RbIF6 (R-3); r²SCAN; minimum I–F interatomic distance: 2.00 Å; minimum Rb–F interatomic distance: 2.97 Å
Ba2Pt6AlGe (C2/m); r²SCAN; E_f: -0.81 eV per atom
CsAg2Br3 (Cmcm); r²SCAN+rVV10; electron effective mass for density of states calculations: 0.35 m_0; Nc at 300 K: 5.2e+18 cm⁻³; E_CB2 − E_CB1: 1.64 eV; effective mass of a hole (m*h): 2.4 m_0; hole DOS mass mdh: 2.6 m_0; VB effective density of states at 300 K: 1.1e+20 cm⁻³
BaPtGe2 (Cmcm); r²SCAN; imaginary part of the interband dielectric function at 0.5 eV: 41; imaginary part of the interband dielectric function at 0.75 eV: 29; imaginary part of the interband dielectric function at 1 eV: 21; imaginary part of the interband dielectric function at 1.25 eV: 17; imaginary part of the interband dielectric function at 1.5 eV: 16; imaginary part of the interband dielectric function at 2 eV: 12
CaRu2Zn2B (P4/mmm); r²SCAN; imaginary part of the interband dielectric function at 3 eV: 12; imaginary part of the interband dielectric function at 5 eV: 4.1
SnIrS (P21/c); HSE06; calculated smallest direct band-gap energy Eg,dir: 1.30 eV; calculated band gap with SOC: 0.70 eV; calculated direct gap Eg,dir with spin-orbit coupling included: 1.13 eV
CaMg2Ga6 (P6/mmm); r²SCAN; mean atoms-in-molecules (AIM) basin volume for Ca: 13.6 Å^3; mean atoms-in-molecules (AIM) basin volume for Mg: 7.5 Å^3; mean atoms-in-molecules (AIM) basin volume for Ga: 24.8 Å^3
V2MoFe (Fm-3m); r²SCAN; E_f: -0.09 eV per atom
V3Mo3Al2 (R32); r²SCAN; volume-normalized absorption cross section of a small nanosphere in water (400–700 nm): 9.2 μm²/μm³; volume-normalized absorption cross section of a small nanosphere in water (700–1350 nm): 3.5 μm²/μm³
Cs2LiV3F12 (R-3); r²SCAN+U; site-resolved magnetic moment (V): 1.51 Bohr magnetons
Ba2MgZnSb4 (I-4m2); r²SCAN+rVV10; V/N: 30.8 Å³/atom
BaBi2Se4 (Cmcm); r²SCAN+rVV10; Pugh's ratio B/G: 2.47; P-wave velocity VP: 3.43 km s⁻¹; vt: 1.76 km s⁻¹; vm: 1.97 km s⁻¹; ΘD: 188 K; theoretical minimum κL: 0.40 W m⁻¹ K⁻¹
NdAgPb (P63mc); r²SCAN; shear modulus G: 37.8 GPa; Young's modulus (Y): 95.6 GPa; Poisson's coefficient ν: 0.26; ρ_calc: 9.67 g/cc; bulk modulus under hydrostatic loading: 66.1 GPa; universal anisotropy factor AU: 0.19
Er6Ni2Sn (Immm); r²SCAN; worst-axis resistivity scaling figure of merit ρ0 × λ: 39.4 ×10⁻¹⁶ Ω m²
Ca3Ni3Al (Cmcm); r²SCAN; K0: 60 GPa
MnHf2S4 (C2/m); r²SCAN; second-order elastic constant C44: 45.7 GPa; second-order elastic constant C55: 35.9 GPa; second-order elastic constant C66: 52.0 GPa; second-order elastic constant C15: -5.1 GPa; second-order elastic constant C25: -3.5 GPa; second-order elastic constant C35: -8.3 GPa
Ca2Cu3Al2 (C2/m); r²SCAN; mean atoms-in-molecules (AIM) basin volume for Ca: 15.6 Å^3; mean atoms-in-molecules (AIM) basin volume for Cu: 24.3 Å^3; mean atoms-in-molecules (AIM) basin volume for Al: 16.6 Å^3
Ti3PdAl2C (Fd-3m); r²SCAN; color coordinate L*: 74; CIELAB a* (+ red, − green): 5; b* (CIELAB color): 3; CIELAB chroma C*: 6
Li2TlBiBr6 (R-3); r²SCAN+rVV10; K0: 16 GPa
FrAu2As (Cmcm); r²SCAN+rVV10; E_f: -0.35 eV per atom
Sr4CaAu5 (P4/mmm); r²SCAN; worst-axis resistivity scaling figure of merit ρ0 × λ: 12.7 ×10⁻¹⁶ Ω m²
GeVO4 (I-4); r²SCAN+U; Pugh's ratio B/G: 1.56; P-wave velocity VP: 3.46 km s⁻¹; vt: 2.04 km s⁻¹; vm: 2.26 km s⁻¹; ΘD: 257 K; theoretical minimum κL: 0.61 W m⁻¹ K⁻¹
CsK3Cd2Sn2 (Pm); r²SCAN; zz component of the Cs electric-field-gradient tensor in its principal axis system: -4.71 ×10²¹ V/m²; (Vxx − Vyy)/Vzz at the Cs site: 0.21; abs(CQ) for Cs: 0.391 MHz; frequency of the uppermost Cs NQR line: 0.083 MHz; zz component of the Cd electric-field-gradient tensor in its principal axis system: -24.6 ×10²¹ V/m²; (Vxx − Vyy)/Vzz at the Cd site: 0.19
Mg7Ga (P-6m2); r²SCAN; mean atoms-in-molecules (AIM) basin volume for Mg: 12.1 Å^3; mean atoms-in-molecules (AIM) basin volume for Ga: 46.1 Å^3
TiPtZn (P-3m1); r²SCAN; Bader partial charge averaged over Ti sites: 1.55 e; Bader partial charge averaged over Pt sites: -1.65 e; Bader partial charge averaged over Zn sites: 0.11 e
La6Ir2Se3S (C2/m); r²SCAN+rVV10; reflectivity (450 nm): 37 %; reflectivity (550 nm): 27 %; reflectivity (633 nm): 20 %; reflectivity (650 nm): 19 %
PtTe2S6 (C2/m); r²SCAN+rVV10; average electron effective mass: 0.64 m_0
CaAg3 (Pmmn); r²SCAN; DOS at the Fermi level: 0.34 per eV per atom
NpOs2Si2 (I4/mmm), 237Np Mössbauer spectrum; r²SCAN; Np isomer shift δ (vs. NpAl2): 8 mm/s
La3Cu3As4 (I-43d); r²SCAN; abs(CQ) for Cu: 10.9 MHz; frequency of the uppermost Cu NQR line: 5.46 MHz; zz component of the As electric-field-gradient tensor in its principal axis system: -13.6 ×10²¹ V/m²; (Vxx − Vyy)/Vzz at the As site: 0.00; abs(CQ) for As: 102 MHz; frequency of the uppermost As NQR line: 51.2 MHz
YAgW2O8 (P2/c); r²SCAN; Ag 4d electron count per atom (filled states): 9.8; DOS-weighted average of E − E_VBM over occupied Ag 4d states: -1.44 eV; Y 4d electron count per atom (filled states): 1.1; DOS-weighted average of E − E_VBM over occupied Y 4d states: -4.50 eV; W 5d electron count per atom (filled states): 3.1; DOS-weighted average of E − E_VBM over occupied W 5d states: -5.44 eV
AgNiBr4 (P2/m); r²SCAN+U+rVV10; zz component of the Ag electric-field-gradient tensor in its principal axis system: -1.32 ×10²¹ V/m²; (Vxx − Vyy)/Vzz at the Ag site: 0.50; zz component of the Ni electric-field-gradient tensor in its principal axis system: -0.39 ×10²¹ V/m²; (Vxx − Vyy)/Vzz at the Ni site: 0.99; abs(CQ) for Ni: 1.54 MHz; frequency of the uppermost Ni NQR line: 0.887 MHz